First-principles data

According to r2SCAN, Sn substituting for Ge in alpha-GeTe (R3m) (1 in 27) has a substitution energy of -0.4 eV.
According to PET-OMAD-S (machine-learned potential), Ir1 Nb8 (I4/mmm, no. 139) has an enthalpy of formation of -0.2 eV atom⁻¹.
At the PBEsol level, Cd4 S1 Se2 Te1 (Cm, no. 8) (remark: doubtful: the gap is so narrow that the bands may be inverted) shows a directionally averaged hole effective mass (harmonic mean) of 0.144 m0.
At the r2SCAN+D4 level, a neutral magnesium vacancy (V_Mg) in Cd1 Mg1 Se3 Zn1 (Cm, no. 8) (36 atoms per supercell) (remark: doubtful: the moment doesn't fit the electron count, so bands are partly filled on this k-mesh) shows a total spin magnetic moment of the cell of 1.859 μ_B and a maximum atom-resolved spin moment of 0.274 μ_B.
At the r2SCAN+D3(BJ) level, the (101) surface of CaZr4Zn5 (P4/mmm) (9.9 Å film) shows a vacuum work function of 3.7 eV.
At the r2SCAN+D3(BJ)-ATM level, a substitutional silicon impurity at the germanium site (Si_Ge) in Cu3 Ge2 La1 (P6_3/mmc, no. 194) (1/12 substitution) shows an electronic density of states near the Fermi level (within about 0.4 eV) of 0.379 states/eV per atom.
At the r2SCAN+SOC level, a neutral niobium vacancy (V_Nb) (site 1 of 4) in C6 Nb4 Ta1 Ti1 (P1, no. 1) (36-atom supercell, elemental reference states) (remark: doubtful: it includes the strain energy of another functional's geometry) shows a formation energy of 4.9 eV.
According to PBEsol, Ga2 Ir1 O6 (Pnnm, no. 58) has a lowest optical-branch frequency at the BZ center (negative for an imaginary mode) of 97.10 cm-1.
According to PBEsol, a neutral aluminum vacancy (V_Al) in Al1 H1 O5 S1 (C2/c, no. 15) (32 atoms per supercell) has a total spin magnetic moment of the cell of 3 μ_B and a maximum atom-resolved spin moment of 0.303 μ_B.
At the PBEsol level, the (110) surface plane of chalcopyrite CdSiP2 (thickness t = 18.0 Å) shows an ionization energy of 5.5 eV.
According to HSE06, a neutral oxygen vacancy (V_O) (next to 1 Al and 1 Hf) in Al2 Hf1 O9 Sr3 (P-3m1, no. 164) (45 atoms per supercell) has an electronic density of states near the Fermi level (within about 0.4 eV) of 0.313 states/eV per atom.
At the PBEsol level, a (10-10)-oriented film of Ga1 Sc3 (~11 Å thick, outermost Sc replaced by Ti) shows a vacuum work function of 3.7 eV.
According to rev-vdW-DF2, C1 Ga2 Nb3 (P4_132, no. 213) has a computed HOMO-LUMO gap of 0.000 eV.
According to PBEsol, Cs2 Hg1 Sn1 Te4 (I-42m, no. 121) has an electron effective mass of 0.29 m0.
At the HSE06 level, Nb6WRh (I4/mmm) shows a computed band-gap energy of 0.0 eV.
At the r2SCAN level, Ge1 Mo2 Si7 V2 (Cm, no. 8) shows a cell volume per atom of 13 A^3/atom.
According to r2SCAN, a neutral Mn-on-Rh antisite in Hf2MnRh (P4/mmm) (32-atom cell) has a mean radial displacement of the defect's first coordination shell (positive outward) of -0.038 Å and a max. displacement of host atoms of 0.038 Å.
According to r2SCAN, a substitutional sodium impurity at the calcium site (Na_Ca) in Ca1 Ni1 Ru1 Si2 (I-4m2, no. 119) (1/5 substitution) has a substitution energy of 1.7 eV.
According to r2SCAN, Cd1 Ge1 K2 S1 Se3 (Cm, no. 8) has an enthalpy of formation of -1.0 eV atom⁻¹.
At the HSE06 level, the (11-20) surface plane of B2 Ga2 In1 P5 (R3m, no. 160) (thickness t = 3.6 Å) shows a ⟨d_NN⟩ of 2.062 Å, a slab thickness d between the centres of the outermost atoms of 2.703 Å and a shortest interatomic contact of 1.854 Å.
At the PBEsol level, a neutral Cu interstitial in CsB3H3 (Fm-3m) (28-atom cell, from the pure elements) shows a formation energy of 3.6 eV.
At the PET-OMat-S (machine-learned potential) level, a substitutional copper impurity at the platinum site (Cu_Pt) in Pt2 Ta5 V1 (P-4m2, no. 115) (1/8 substitution) shows a substitution energy of 2.2 eV.
According to HSE06, GdPdSn (P-62m) has a magnetic moment of 2.4 Bohr magnetons per atom.
According to HSE06, a neutral strontium vacancy (V_Sr) in Ni1 O6 Pt1 Sr2 (R-3, no. 148) (40-atom supercell, elemental reference states) (remark: doubtful: it includes the strain energy of another functional's geometry) has a formation energy of 10.0 eV.